Compound & Symmetry & Case & expt. & Functional & Result \\
\hline
WCrB8 & C2/m & neutral B vacancy (site 3 of 4), 30-atom cell & - & DFT (PBEsol) & density of states within about 0.4 eV of the Fermi level 0.240 states/eV per atom \\
(0001) hcp zirconium surface & - & 15.5-Å-thick slab & Zr (α (hcp), P63/mmc): mean surface energy 1.9 J/m² & revPBE & surface energy 1.51 J/m² \\